First-principles data

CrNbTa$_2$N$_4$ in P3m1, No. 156, +1.2% biaxial strain parallel to (0001) by GGA-PBE (remark: doubtful) -> volume 12.6 A^3/atom